{"compound": "trigonal LiSbTeO₆", "space_group": "P3̄1c", "system": "element: Li", "method": "r2SCAN, harmonic", "one-dimensional root-mean-square displacement of lithium at 298 K from r2SCAN [angstrom]": 0.203}
{"compound": "tetragonal OsAl₃", "space_group": "P4₂/mnm", "method": "HSE06", "phonon thermal conductivity in the direction of highest conductivity at 300 K from HSE06 Boltzmann transport calculations [W/m·K]": 12.25}
{"compound": "tetragonal ZnIn₂GeN₄", "space_group": "I4̄2m", "method": "Boltzmann equation in r2SCAN", "relative coherence contribution to the lattice thermal conductivity at 300 K (BTE, r2SCAN) [%]": 0.37, "r2SCAN Boltzmann-transport lattice thermal conductivity anisotropy (highest/lowest direction) at 300 K": 1.00, "minimum over directions of the r2SCAN lattice thermal conductivity (LTC) at 300 K [W/m·K]": 38.9, "mean ratio of phonon line width to phonon frequency at 300 K (DFT-BTE, r2SCAN) [%]": 0.76, "directionally averaged lattice thermal conductivity κL at 300 K from the r2SCAN phonon BTE [W/m·K]": 38.95}
{"compound": "tetragonal CuIn₂AsS₂", "space_group": "I4̄m2", "method": "HSE06", "calculated Eg (direct) [eV]": 0.64, "calculated E_gap with SO coupling [eV]": 0.63}
{"compound": "chalcopyrite CuGaTe2", "space_group": "I-42d", "system": "temperature: 300", "method": "r2SCAN", "lattice contribution to the c-axis thermal conductivity at 300 K from Boltzmann transport theory at the r2SCAN level [W/m·K]": 11.77, "expt.": "thermal conductivity = 0.064 W/(cm K) (chalcopyrite)"}
{"compound": "tetragonal Cs₂SnTe₅", "space_group": "I4/mcm", "method": "r2SCAN+rVV10", "formation enthalpy [eV per atom]": -0.69}
{"compound": "tetragonal Ti₆CN₂", "space_group": "P4₂/mnm", "method": "r2SCAN", "calculated band gap [eV]": 0.00}
{"compound": "tetragonal MgAu₂", "space_group": "I4/mmm", "method": "r2SCAN+rVV10", "plasma frequency along the a axis [eV]": 7.90, "ωp,b [eV]": 7.90, "plasma frequency along the c axis [eV]": 8.72, "ωp (maximum over directions) [eV]": 8.72}
{"compound": "orthorhombic Gd₂OSe₂", "space_group": "Pnma", "method": "r2SCAN", "net magnetic moment μ [μB/atom]": 0.00}
{"compound": "monoclinic Cd₂Sn₂SbAs₃(110)", "space_group": "C2", "method": "r2SCAN+rVV10", "surface energy γ [J/m2]": 0.71}
{"compound": "tetragonal NbMn₂Ni₉", "space_group": "P4/mmm", "method": "r2SCAN", "remark": "the magnetic order is undecided", "largest local moment [μB]": 3.56, "spontaneous magnetization [T]": 0.94, "absolute DOS spin polarization at EF [%]": 38, "energetic preference for ferromagnetism over the lowest-lying alternative ordering [meV per magnetic atom]": 3}
{"compound": "tetragonal AgBe₂AlTe₄", "space_group": "I4̄2m", "system": "temperature: 900, carriers: electrons, doping: 19", "method": "r2SCAN", "electron drift mobility along the second-best axis at T = 900 K from AMSET [cm²/(V s)]": 30, "ratio of POP to total scattering rate for electrons in the pristine crystal at T = 900 K [%]": 95, "Fröhlich scattering rate for electrons in the pristine material at 900 K [per ps]": 88.3, "μn from AMSET at 900 K and 10¹⁹ electrons/cm³ [cm²/(V s)]": 26, "electrical conductivity at an electron concentration of 10¹⁹ cm⁻³ and 900 K (AMSET) [S/cm]": 41, "AMSET-calculated best-axis power factor (PF) at 900 K, maximized over electron concentration [μW/(cm K²)]": 38.4}